Calculated properties

W₂B (I4/mcm) by PBE → length of lattice vector a 5.582 Å, unit-cell parameter c 4.787 Å, crystal density 16.86 g/cm3, mean nearest-neighbor separation 2.393 Å, minimum distance from B to its nearest neighbors 2.393 Å, maximum distance from B to its first-shell neighbors 2.393 Å [experimental value: a = 5.568, c = 4.744 Å (C16), density = 17.14 g/cm³ (γ, tetragonal)]
Sn3Ge5 (P3m1), -1% biaxial strain in the (0001) plane by PBEsol → length of lattice vector a 4.198 Å, unit-cell parameter c 13.97 Å, crystal density 5.601 g/cm3, mean nearest-neighbor separation 2.535 Å, minimum distance from Ge to its nearest neighbors 2.455 Å, maximum distance from Ge to its first-shell neighbors 2.627 Å
InGaSTe (Pmn2₁), -1.5% strain applied along the [100] axis by PBEsol → length of lattice vector a 4.015 Å, b-axis lattice constant 10.64 Å, unit-cell parameter c 4.680 Å, crystal density 5.717 g/cm3, mean nearest-neighbor separation 2.591 Å, minimum distance from Te to its nearest neighbors 2.667 Å
Al5P4As (I-4), -2% biaxial strain in the (001) plane by PBEsol → length of lattice vector a 8.540 Å, unit-cell parameter c 5.623 Å, crystal density 2.703 g/cm3, mean nearest-neighbor separation 2.362 Å, minimum distance from P to its nearest neighbors 2.353 Å, maximum distance from P to its first-shell neighbors 2.359 Å